Computed values

Compound & System & Method & Remark & Vacancy-mechanism activation energy referenced to Ta self-diffusion, ΔE$_{m}$ − E$_{b}$ with E$_{b}$ positive for attraction [eV] \\
\hline
Ge_Ta in a-Ni$_{50}$Ta$_{50}$ & mean over sites & r2SCAN & this method missed its lab check; a learned potential made the glass; only 2 sites gave a value; sites were chosen for an easy hop of the host's atom & 0.25 \\
Ge_Ta in a-Ta$_{4}$N & mean over sites & PBEsol on r2SCAN geometries & not checked against measurements; a learned potential made the glass; other atoms move most in some hops; some hops don't start from their lowest state; some hops differ from the host atom's; sites were chosen for an easy hop of the host's atom & -0.13 \\